First-principles data

According to r2SCAN + spin-orbit coupling, tetragonal Al$_{2}$Ru$_{2}$LaB (P4/mmm, #123) (r2SCAN structure) has a Sharvin conductance per unit area through the (001) plane of 0.338 ×10¹⁵ S/m², a Sharvin conductance per unit area through the (100) plane of 0.278 ×10¹⁵ S/m², a Sharvin conductance per unit area through the (110) plane of 0.268 ×10¹⁵ S/m², a Sharvin conductance per unit area through the (101) plane of 0.316 ×10¹⁵ S/m² and a Sharvin conductance per unit area through the (111) plane of 0.297 ×10¹⁵ S/m².

At the rev-vdW-DF2 level, solid V(acac)2O (molecular crystal, space group P-1, 2 formula units per primitive cell) (remark: this method missed its lab check on differences between like compounds; this functional's sublimation energies depend on the pseudopotentials) shows a static sublimation energy without vibrational contributions of 141.8 kJ mol⁻¹, a ΔH$_{subl}$ at T = 298 K of 136.6 kJ mol⁻¹, a negative of the intermolecular lattice energy of 150.3 kJ mol⁻¹ and a molecular relaxation energy (gas-phase minimum minus isolated molecule at its crystal geometry) of -8.5 kJ mol⁻¹.

According to ωB97M-V//PBE0-D3(BJ), the gas-phase reaction Si(NMe2)3(OiPr) → Si(NMe2)2(OiPr) + NMe2 (remark: not checked against measurements) has an enthalpy of bond dissociation at 298 K of 429.1 kJ mol⁻¹, a free energy change ΔG for the reaction at 298 K, 1 bar of 366 kJ mol⁻¹, a free energy change ΔG for the reaction at 500 K, 1 bar of 323 kJ mol⁻¹ and a free energy change ΔG for the reaction at 700 K, 1 bar of 281 kJ mol⁻¹.

At the optB88-vdW//rev-vdW-DF2 level, CH$_{3}$CC adsorbed on N-precovered Ru(0001) with 3.9 N atoms per nm² (1.02 nm² cell) (remark: the same calculation in rev-vdW-DF2 missed its lab check on clean surfaces; the search may have missed a lower arrangement of the layer) shows a formation energy referenced to gas-phase CH$_{4}$ and H$_{2}$ of 2.95 eV and a change in adsorbate binding energy from the clean surface (positive = weakened, negative = strengthened) of 0.61 eV.

According to HSE06-D3(BJ)//r2SCAN+rVV10, the etch step (*O)2Si(OH)2 + H2O(g) + NH3(g) → (*O)Si(OH)3 + *OH + NH3(g) (H2O breaking the Si-O back bond, with NH3 as the proton's relay) on hydroxylated α-quartz SiO$_{2}$(0001) (9.7 geminal silanols/nm²) (1.44 nm² cell) (remark: r2SCAN+rVV10 missed its lab check on barriers) has an E$_{a}$ (from the adsorbed state) of 1.48 eV, a barrier height relative to the separated reactants of 0.36 eV and a reverse barrier from the adsorbed products of 0.14 eV.

At the rev-vdW-DF2 level, solid Hf(C5H4SiMe3)(C7H7) (C5H4SiMe3 has SMILES C[Si](C)(C)c1cc[cH-]c1, C7H7 has SMILES C1=CC=C[CH-]C=C1) (molecular crystal, space group P21/c, 4 formula units per primitive cell, hypothetical packing copied from the Zr analogue) shows a density of 1.924 g/cm^3, a lattice parameter along the unique axis of 10.980 Å and a frequency of the lowest optical mode at the Γ point of 19 cm⁻¹.

At the rev-vdW-DF2 level, the surface dissociation step H$_{2}$(ad) → 2 H(ad) on molybdenum(321) with a pre-existing oxygen coverage of 10.8 atoms per nm² (1.11 nm² cell) (remark: this method missed its lab check on clean surfaces' barriers) shows an E$_{TS}$ − E(separately adsorbed products) of 1.24 eV, a transition-state energy relative to the gas-phase reactant of -0.33 eV and a difference in gas-referenced transition-state energy between the covered and clean surfaces (covered − clean) of 0.08 eV.

According to r2SCAN+rVV10, a periodic (110) heterostructure of alternating B1-phase SrO and BaO layers (2 and 1 cation planes in turn, stress-free, space group Immm, pseudocubic axes a ≤ b) (remark: this method missed its lab check) has a soft-mode wavenumber along a of 77 cm⁻¹, a soft-mode frequency along the b axis of 77 cm⁻¹, a polar soft-mode frequency ω$_{SM}$ along c of 149 cm⁻¹, a soft-mode dielectric strength normalised to the sum over all polar phonons (E ∥ a) of 0.22, a fractional soft-mode contribution to ε$_{ion}$ along b of 0.22 and a fraction of the c-axis ionic permittivity due to the soft mode of 0.88.

At the LAK on r2SCAN geometries level, an O atom (bonded to 1 In and 3 Zn; 3.71 Å from the defect) at interstitial H (charge +1; as a hydroxyl; nearest metals Zn at 2.4 Å, Zn at 2.5 Å, Zn at 2.6 Å, In at 2.8 Å and In at 3.6 Å) in amorphous 4:2:3 indium-gallium-zinc oxide (remark: such values missed their lab check; a learned potential made the glass; includes a lasting rearrangement of the glass) shows a ¹⁷O NMR quadrupolar coupling parameter C_Q of 2.26 MHz.

At the DD-r2SCAN level, the Mn interstitial (Mn$_{\mathrm{i}}$) in zinc-blende SiGe (an ordered alloy, net spin 4 μB at charge +1 and 3 μB at charge 0) (remark: the spin is unsure; such values missed their lab check) shows a 0 K emission peak width (FWHM) for capture of a CBM electron by the +1 charge state of 0.09 eV and an emission FWHM at 0 K for hole capture in charge state 0 of 0.08 eV.

According to rev-vdW-DF2, the H adatom on Nb(110) (1.6 H atoms/nm², most stable site) (remark: this method missed its lab check on pure metals) has a dissociative adsorption energy of gaseous H$_{2}$ per H atom (negative for exothermic adsorption) of -0.91 eV.

At the RPBE on r2SCAN geometries level, Ag migration by the vacancy mechanism in W2C (P-31m) (on W's site, paired with a vacancy of W) (remark: not checked against measurements; activation energies built on it missed their lab check) shows a migration energy along [001] of 3.24 eV, an upper bound on the migration barrier for three-dimensional diffusion of 3.32 eV and a highest saddle-point energy for solute jumps, relative to the most stable solute–vacancy pair of 2.45 eV.

At the ωB97X-D3(BJ) level, gaseous RhBr4 (name: rhodium tetrabromide) shows a shortest Rh–Br bond length (central atom to ligand) of 2.293 Å, a maximum centre-to-ligand Rh–Br distance of 2.329 Å, a smallest Br–Rh–Br valence angle of 99 deg and a largest Br–Rh–Br bond angle of 143 deg.

According to PBEsol ΔSCF on HSE06 geometries, an O atom (bonded to 3 Al at 1.79 to 1.87 Å; 2.1 Å from the defect's centre; 2.0 Å into the amorphous Al2O3 from the interface) at an O vacancy with added 2 H (charge +2; 1.2 Å into the amorphous Al2O3 from the interface) in a stack of amorphous InGaZn$_{4}$O$_{7}$ with an amorphous Al$_{2}$O$_{3}$ overlayer (remark: atoms' shifts narrowly missed their lab check; one small model of the interface; includes a wider rearrangement of the stack) has a defect-induced shift in the O 1s binding energy of the same atom of 1.35 eV, an O 1s chemical shift due to initial-state effects, relative to the same atom in the defect-free system of 1.40 eV and a core-hole screening contribution to the O 1s shift with respect to the same atom in the absence of the defect of -0.05 eV.

According to HSEsol, Sn-site Mg (MgSn) in rutile SnO$_{2}$ (P4$_{2}$/mnm, #136) (in its lowest form at each charge) (remark: the supercell may bias an open shell's anisotropy; not checked against measurements) has a lowest eigenvalue of the elastic dipole tensor in charge state 0 (positive for lattice expansion) of -3.1 eV, a middle principal value of the elastic dipole tensor P$_{ij}$ at q = 0 (positive = expands the crystal) of 0.3 eV and a largest principal value of the elastic dipole tensor in charge state 0 (positive for lattice expansion) of 9.5 eV.

According to r²SCAN, an O vacancy in a stack of amorphous Ta2O5 between TiN(001) electrodes (2.1 Å from the electrode's outer plane at interface 1, at a site bonded to 2 Ta + 1 Ti, 8.6×10¹³ per cm²) (remark: one site in one model; not checked against measurements) has a formation energy with E$_{F}$ at the electrode Fermi level, relative to O$_{2}$ molecules of 6.01 eV, an E(O in the electrode on an inner N site, that N displaced towards or into the interface) − E(O at this site) of 6.50 eV, an oxygen scavenging energy of this site, with the O filling an existing N vacancy of the electrode (negative = favorable) of 1.29 eV and an interface segregation energy of O from this site, nearer interface (negative if favourable) of 2.62 eV.

At the rev-vdW-DF2 level, the Langmuir–Hinshelwood step MoBr* + H* → Mo* + HBr* on Si-terminated tetragonal MoSi$_{2}$(112) shows a Mo–Br distance in the transition state, breaking bond of 4.38 Å, a r(Br···H) of the newly forming bond in the transition structure of 1.66 Å, a transition-state imaginary-mode wavenumber with immobile slab atoms, sign dropped of 217 cm⁻¹, a q$_{Bader}$(ads) at the TS of -0.23 e and a ΔZPE‡ (forward) of -0.11 eV.

At the RPBE level, an ordered alloy with Ga substituting for 1 of 4 In atoms in InP (F-43m, #216) (neutral In3GaP4 cell of symmetry P-43m, in tension along [111], other stresses relaxed) (remark: not checked against measurements; earlier instabilities weren't tested) shows an ideal tensile strength (ITS, first local maximum in true stress) of 9.19 GPa, an ε$_{eng}$ at peak tensile stress of 13.1 % and a relative change in theoretical tensile strength σ$_{th}$ vs. the pure host of -1.2 %.

At the r²SCAN level, Hf$_{0.5}$Zr$_{0.5}$O$_{2}$ (Pca2₁) ((001) film at +1% biaxial strain, one quasi-random Hf16Zr16O64 cell) (remark: not checked against measurements) shows a mean static relative permittivity at constant strain of 24.8, a static relative permittivity ε$_{r}$ along the film normal at constant strain of 25.5, an ε$_{∞}$ (mean) of 4.87, a static dielectric constant along the long a axis at fixed strain of 21.1, a static dielectric constant along b at fixed strain of 27.8 and a static k value along the polar c axis at fixed strain of 25.5.

At the HSE06 on r2SCAN+rVV10 geometries level, monoclinic (P21/c) HfO2 with Al on 12.5% of the cation sites and compensating vacancies on 3.12% of the O sites, with the dopants clustered on neighbouring sites (stress-free, Hf28Al4O62 cell) (remark: not checked against measurements) shows a ΔE relative to the polar Pca2_1 phase of -52.2 meV per formula unit.

At the scalar-relativistic ωB97M-V level, a free pair of neutral oxygen and magnesium atoms (lowest electronic state found, relative to the separate atoms) (remark: not checked against measurements) shows a V(r = 0.07 Å) of 12397.6 eV, a V(r = 0.1 Å) of 7350.5 eV, a V(r = 0.125 Å) of 5158.4 eV, a V(r = 0.15 Å) of 3807.1 eV, a V(r = 0.2 Å) of 2303.4 eV and a V(r = 0.25 Å) of 1508.7 eV.

At the RPBE//PBE0-D3(BJ) level, the gas-phase reaction CHF3 → CF3 + H (remark: not checked against measurements) shows a Δ$_{r}$H(298 K) of 409.3 kJ mol⁻¹.

At the r2SCAN+rVV10 level, SiF$_{4}$ on Si(111) whose top Si atoms each carry one CH$_{3}$ (coverage 0.87 per nm², intact) shows a minimum nonbonded Si(ads)···C(surf) distance of 3.42 Å and a largest Si-F bond length change, adsorbed minus free molecule of 0.002 Å.

According to RPBE on r2SCAN geometries, vacancy-mediated migration of Ru in hexagonal WC (P-6m2, #187) (on W's site, paired with a vacancy of W) (remark: not checked against measurements) has a solute–vacancy binding energy (positive = attractive) of 0.36 eV.